Calculated properties

Formula & Symmetry & Functional & Result \\
\hline
HgZnSSe & P6$_3$mc & PET-OMat-S (machine-learned potential) & shear modulus (Hill average) 21.62 GPa; Young's modulus (Hill average) 57.00 GPa; elastic constant C11 80.10 GPa; elastic constant C12 40.88 GPa; elastic constant C13 32.22 GPa; elastic constant C33 100.1 GPa \\
Mg$_2$Hg$_2$TeSe$_3$ & Cm & DFT-PBEsol & shear modulus (Hill average) 13.83 GPa; Young's modulus (Hill average) 37.64 GPa; highest zone-centre vibration of the computed cell 284.4 cm⁻¹; energy of mixing from MgHgSe2 and MgHgTe2 in the Cm structure 9.006 meV/atom; Poisson's ratio (Hill average) 0.361; longitudinal speed of sound in a polycrystal 3.299 km/s \\
HfRuIrIn & F-43m & PET-OMAD-S (machine-learned potential) & shear modulus (Hill average) 102.6 GPa; Young's modulus (Hill average) 263.6 GPa; elastic constant C11 317.7 GPa; elastic constant C12 146.8 GPa; elastic constant C44 116.0 GPa; Poisson's ratio (Hill average) 0.284 \\
Li2AgPS4 & I-42m & MACE-MPA-0 (machine-learned potential) & shear modulus (Hill average) 12.89 GPa; Young's modulus (Hill average) 34.10 GPa; elastic constant C11 54.90 GPa; elastic constant C12 31.96 GPa; elastic constant C13 24.61 GPa; elastic constant C33 32.60 GPa \\
RuCu$_2$ & Cmcm & MACE-MPA-0 (machine-learned potential) & shear modulus (Hill average) 53.96 GPa; Young's modulus (Hill average) 147.2 GPa; Poisson's ratio (Hill average) 0.364; longitudinal speed of sound in a polycrystal 5.037 km/s; transverse speed of sound in a polycrystal 2.327 km/s; elastic Debye temperature 334.8 K \\
YGaCO & P6$_3$mc & MACE-MPA-0+D3(BJ) (machine-learned potential) & shear modulus (Hill average) 71.00 GPa; Young's modulus (Hill average) 183.1 GPa; elastic constant C11 256.4 GPa; elastic constant C12 89.92 GPa; elastic constant C13 93.07 GPa; elastic constant C33 242.2 GPa \\
InLuC3N6 & R3c & PET-MAD-S 1.6 (machine-learned potential) & shear modulus (Hill average) 27.28 GPa; Young's modulus (Hill average) 72.81 GPa; highest zone-centre vibration of the computed cell 2135 cm⁻¹; energy of mixing from Lu2C3N6 and In2C3N6 in the R-3c structure 4.526 meV/atom; Poisson's ratio (Hill average) 0.335; longitudinal speed of sound in a polycrystal 5.104 km/s \\
Ca2ZnTe2S & Immm & SevenNet-0 (machine-learned potential) & shear modulus (Hill average) 20.55 GPa; Young's modulus (Hill average) 53.31 GPa; Poisson's ratio (Hill average) 0.297; longitudinal speed of sound in a polycrystal 4.072 km/s; transverse speed of sound in a polycrystal 2.189 km/s; elastic Debye temperature 239.8 K \\
Hg$_2$Zn$_4$SeTe$_5$ & P3m1 & PET-OMAD-S (machine-learned potential) & shear modulus (Hill average) 18.17 GPa; Young's modulus (Hill average) 48.21 GPa; elastic constant C11 71.60 GPa; elastic constant C12 31.44 GPa; elastic constant C13 31.12 GPa; elastic constant C33 88.54 GPa \\
Zn$_3$Al$_5$ & Cmmm & PET-OMAD-S (machine-learned potential) & shear modulus (Hill average) 29.00 GPa; Young's modulus (Hill average) 76.95 GPa; Poisson's ratio (Hill average) 0.327; longitudinal speed of sound in a polycrystal 5.040 km/s; transverse speed of sound in a polycrystal 2.555 km/s; elastic Debye temperature 342.2 K \\
Na$_4$ZnAs$_2$ & R-3m & PET-MAD-S 1.6 (machine-learned potential) & shear modulus (Hill average) 8.78 GPa; Young's modulus (Hill average) 23.41 GPa; elastic constant C11 45.75 GPa; elastic constant C12 10.03 GPa; elastic constant C13 9.88 GPa; elastic constant C33 61.49 GPa \\
Pt$_2$Ag$_3$ & R-3m & EAM (force field) & shear modulus (Hill average) 49.19 GPa; Young's modulus (Hill average) 133.7 GPa; elastic constant C11 284.8 GPa; elastic constant C12 152.2 GPa; elastic constant C13 106.9 GPa; elastic constant C33 183.2 GPa \\